Computed values

| Crystal | System | Functional | Remark | Binding energy (positive if bound) relative to 2 separate atoms of interstitial H 5.1 Å into the GaN (Fermi level at mid-gap of GaN) [eV] | Binding energy (positive if bound) relative to 2 separate atoms of interstitial H 5.1 Å into the GaN (Fermi level at the CBM of GaN) [eV] |
|---|---|---|---|---|---|
| V_N–2H complex near the Al2O3/GaN(0001) interface | 0.9 Å deep in GaN, interface 2, N-face (000-1) GaN/Al2O3 | r²SCAN | one site in one model; not checked against measurements | 2.16 | 3.13 |